Computed values

Crystal  Symmetry  System  Functional  Result
oP10-FeB4  -  C dopant on a B site (C_B) (6-fold site), on 1 of 32 sublattice sites  HSE06  mean density of states in a window of roughly ±0.4 eV centred on EF 0.093 states/eV per atom
RhPdAs  -  thin film exposing the (10-10) face, ~11 Å thick, indexed on the ordered crystal's axes, outermost Pd replaced by Ni  HSE06  work function Φ 4.8 eV
Rh5AgIn4  P4/mmm  -  PET-MAD-S 1.6 (machine-learned potential)  volume 16 Å3/atom
Y5Ru2Ga  Fmmm  Cd dopant on a Ga site (Cd_Ga), on 1 of 4 sublattice sites  PBEsol  ΔE_sub 0.5 eV